First-principles data

*Si(CH3)2(OC(CH3)(CHC(CH3)(O))) → *acac + *Si(CH3)2 step on platinum (111), acac: acetylacetonate by optB88-vdW//rev-vdW-DF2 (remark: not checked against measurements) → Δ_rE for separately adsorbed species 0.66 eV
rutile SnO2 in P42/mnm, Ni on Sn's site, charge -2, spin 1, about D2h symmetry, nucleus: Sn with 6 O at 2.01 to 2.10 Å, 3.14 Å from the atom with the most spin, mean of 2 alike by DD-PBE0 on HSE06 geometries → spin-up minus spin-down electron count in the atom's Voronoi cell 0.001 electrons
monolayer of MoS2, then modified (S replaced by Cl: 1.4 per nm²), recoil ejection of Cl from the surface, kick along the outward normal to the Cl atom, which has 3 Cl-Mo bonds to the surface and is outermost, 1.40 nm² cell at 0 K by DFT (r2SCAN) (remark: on a coarse k-mesh that may miss the band edges) → computed energy gap of the slab prior to the recoil event 0.45 eV
IrSi in Pnma, Co migration by the interstitial mechanism, axes b < a < c by optB86b-vdW on r2SCAN geometries (remark: not checked against measurements) → energy barrier for migration parallel to [010] 2.37 eV, E_m in the (100) plane 2.81 eV, E_m (3D) 2.81 eV, dissolution energy of Co at the rate-limiting saddle point (reference: bulk cobalt) 3.09 eV
SiO2 on 4H-SiC(11-20), Si atom (bonded to 3 C at 1.87 to 1.88 Å and 1 Si at 2.17 Å; bonded to the added Si; 1.9 Å into the 4H-SiC from the interface) at Si on C's site (charge 0; 3.7 Å into the 4H-SiC from the interface) in a stack by HSE06 ΔSCF (remark: atoms' shifts narrowly missed their lab check; one small model of the interface; the frozen core made Si's shifts 12% too large in test molecules) → Si 2p BE shift vs. the same atom without the defect -0.69 eV
monoclinic HfO2 in P21/c, N on O's site next to N on O's site, on the O site with 3 Hf neighbours at a mean 2.08 Å and the O site with 3 Hf neighbours at a mean 2.08 Å, net spin 1 μB at charge +3 and 2 μB at charge +2, in a metastable form at charge +2 by HISS (remark: it has rearranged away from the named sites; the host also self-traps holes; such barriers missed their lab check, and real ones can be far lower) → classical hole capture barrier at charge +2 from the configuration coordinate diagram 0.26 eV, Marcus hole-capture barrier, q = +2 0.24 eV
otherwise H-covered Si(110), band of the Si-Cl stretch of Cl bonded to Si (one mode per cell) at the reacting site after the step SnCl4(g) → SnCl3* + Cl* (at two bonded surface atoms (bare Si and bare Si)), 1.3 nm² cell by rev-vdW-DF2 (remark: the product may have lower forms) → harmonic vibrational wavenumber ν̃ 502 cm⁻¹
zinc blende SiGe, substitutional Ga on the Si site neighboring a vacancy on the Ge sublattice, ordered alloy, total magnetic moment 0 μB for q = +1 and 1 μB for q = 0 by DD-r2SCAN + one-dimensional multiphonon theory with HSE06 coupling (remark: the same atoms are lower as another defect; the carrier changes its orbital on the way; such values missed their lab check badly, and real capture can be far faster) → hole trapping cross-section at room temperature, direct multiphonon mechanism, trap charge 0 before capture 1.8e-14 cm²